According to r2SCAN, W2MoTa3B6 [No. 5] has a mean distance from Mo to its 7 nearest neighbours of 2.388 Å and a mean distance from W to its 7 nearest neighbours of 2.385 Å.

According to r²SCAN+D3(BJ), Al2S2ClBr [Cm] (+2.4% biaxial strain in the (010) plane) has a volume of 26 Å³ per atom.

According to PET-OMat-S (machine-learned potential), Zr2Lu3YP6 [No. 38] has a volume of 20 Å³ per atom.

At the HSE06+BSE level, CdCN2 [R-3m] (-0.8% biaxial strain in the (11-20) plane) shows a binding energy of the lowest direct exciton of 0.411 eV and a refractive index at 589 nm with excitons of 2.132.

At the PET-OMAD-S (machine-learned potential) level, InRbS2 [No. 119] shows a shear modulus (Hill average) of 16.96 GPa, a Young's modulus (Hill average) of 43.55 GPa, an elastic constant C11 of 76.91 GPa, an elastic constant C12 of 7.49 GPa, an elastic constant C13 of 19.11 GPa and an elastic constant C33 of 57.33 GPa.

According to BEEF-vdW, CuPd2Sc [No. 123] has a volume of 16 Å³ per atom.

At the r2SCAN level, Al2Zr [No. 191] (uniaxial strain ∥ [1-100]: -4.5%, transverse dimensions constant) (remark: without LO-TO splitting) shows a highest zone-center phonon frequency of 468 cm⁻¹.

At the rVV10 level, ZrPtSe3Te [P3m1] shows a volume of 25 Å³ per atom.

At the r2SCAN level, In6P3SbAs2 [No. 8] (remark: doubtful: the gap is so narrow that the bands may be crossed or inverted) shows a calculated band gap of 0.1 eV.

At the r2SCAN level, Pd3ScAl2 [No. 123] shows a volume of 15 Å³ per atom.

According to HSE06, AgCoSc2 [No. 123] (at 6 gigapascals) has a density of states within about 0.2 eV of the Fermi level of 0.519 states/eV per atom, a spin polarisation near the Fermi level of 10.05 % and a largest spin moment on one atom of 1.643 μB.

At the HSE06 level, Ta4Au [I4/m] (+2% biaxial strain in the (110) plane) shows a volume of 18 Å³ per atom.

According to AM05, Zn3MgNa2K2P4 [No. 42] has a formation energy of -0.4 eV per atom.

At the PBEsol level, Al3In3P5As [No. 8] shows a longitudinal speed of sound in a polycrystal of 5.590 km/s, a transverse speed of sound in a polycrystal of 3.047 km/s and an elastic Debye temperature of 355.0 K.

At the SCAN+rVV10 level, NiSi2P3 [No. 44] (ε_[100] = +3%, uniaxial) shows a density of states within about 0.2 eV of the Fermi level of 0.271 states/eV per atom.

At the PBE0 level, Ga2NiS4 [No. 12] (uniaxial strain ∥ [010]: -4.5%, transverse dimensions constant) shows a largest spin moment on one atom of 1.537 μB.